HF adsorbed on amorphous InGaZnO4 with 6.9 OH per nm², coverage 0.86 per nm², intact by ωB97M-V//r2SCAN+rVV10 (remark: not checked against measurements; one small patch, and a learned potential made the glass; the surface is metastable, as it has a lower form; at best metastable, as a reacted form is lower in r2SCAN+rVV10; a bond of the surface opens) -> Ead (negative values indicate attraction to the surface) -0.83 eV
non-crystalline TiO2, reaction Ti-O + H2O → Ti-OH + H-O of one molecule with one Ti-O bond, single typical site: bond length 2.02 Å, Ti under attack with 6 O neighbors, departing O with 3 Ti neighbors and angles to the bond of 101° and 138° by transition-state theory on r2SCAN+rVV10 (remark: not checked against measurements; a learned potential made the glass; other bonds change too; may be several orders of magnitude too high; the search is unsure in glasses with a metal; includes the molecule's move from another atom, where it may react more easily; rough, as the saddle's unstable mode wasn't resolved; the attacked bond doesn't fully break; a higher saddle may lie on the way; no tunnelling or back reaction) -> intrinsic rate constant at 25 °C with the molecule in place at the bond (log10 of the value in s⁻¹) 5.0
aqueous-phase reaction of Si(OH)2F-OH with F⁻ that breaks the Si–O bond, extra explicit waters: 3, etchant: 1 M, mechanism: associative by ωB97M-V/SMD//B3LYP-D4 (remark: this method missed its lab check; the change with temperature is unreliable) -> ΔG‡ at 80 °C (maximum rise in G from the reactants or any prior minimum) 86.9 kJ mol⁻¹, log10(k_Eyring/s⁻¹) per bond at 80 °C with 1 mol/L etchant 0.0
amorphous mixed oxide of indium, gallium and zinc in the atomic proportions 1:2:1, O atom (bonded to 3 Ga at 1.84 to 1.88 Å), quenched structure 4, no defects by HSE06 on r2SCAN geometries (remark: such values missed their lab check; a learned potential made the glass) -> electric quadrupole coupling constant C_Q of the O-17 nucleus 6.01 MHz
reaction Ru(chd)* → Ru* + chd* on Ru(0001), chd: 1,3-cyclohexadiene by r2SCAN+rVV10//rev-vdW-DF2 (remark: this method puts whole depositions too far uphill) -> reaction energy with each species adsorbed separately -0.24 eV
hydroxylated monoclinic HfO2(-111), with 2.3 terminal OH and 2.3 bridging OH per nm², N atom (bonded to 2 H and N, and to Hf of the surface; donating an H bond to O) of intact adsorbed N2H4, coverage 0.76 per nm² by r2SCAN on r2SCAN+rVV10 geometries -> net Bader charge of the nitrogen atom in the ground state -0.91 e, QTAIM charge of N in the presence of the core hole, including the hole's charge -1.01 e, number of electrons gained by the adsorbate on core-hole formation from Bader analysis, which overestimates the charge transfer 0.20
the gas-phase dissociative electron attachment e⁻ + TiF3(NH2) → TiF2(NH2)⁻ + F by ωB97M-V//ωB97X-D3(BJ) (remark: not checked against measurements; a ground state's spin is unsure; spin-contaminated) -> thermochemical threshold at 0 K 5.10 eV
one Al atom on free-standing pristine monolayer MoS2 in the 1H phase, under 6% biaxial tension by RPBE on r2SCAN+rVV10 geometries (remark: not checked against measurements) -> activation energy for penetration of the sheet from the site where it lands 1.74 eV
gas-phase dissociation BMeBr2 → BBr2 + CH3 by B2GP-PLYP-D3(BJ)//ωB97X-D3(BJ) (remark: not checked against measurements) -> dissociation energy at 0 K 4.39 eV
freestanding (101)-oriented ZrO2 thin film 8 cation layers thick, cut from the ferroelectric orthorhombic Pca2_1 phase, P ∥ c, 1 NH3(ads) per face, 37 Å² cell by r2SCAN+rVV10 (remark: not checked against measurements; it may have no barrier to the lower form; sensitive to the arrangement of H; only metastable) -> vacuum level on the side the polarization points toward minus that on the opposite side -1.27 eV, shift in bulk-based ionization potential from the bare-slab value (averaged over both surfaces) -0.05 eV
Rh(cyclo[C(CH2)CHCHCHCH])(chd) adsorbed on Rh(211), chd: 1,3-cyclohexadiene by rev-vdW-DF2 (remark: a bond is so stretched that an adsorbate may be little more than its pieces) -> net atoms-in-molecules (AIM) charge of the adsorbate -0.36 e, adsorbate-induced work function change, one adsorbate per 1.78 nm² -0.86 eV, wavenumber of the stiffest harmonic adsorbate mode 3112 cm⁻¹
an O vacancy holding two H in amorphous In-Ga-Zn oxide (In:Ga:Zn = 3:2:1) by r²SCAN (remark: a learned potential made the glass; not checked against measurements; the RPA puts such levels lower in energy) -> standard deviation of the (+2/0) charge transition level over sites 0.19 eV, spread (1σ) of the +2/0 defect transition level over sites, once any downhill hop has occurred in each charge state 0.24 eV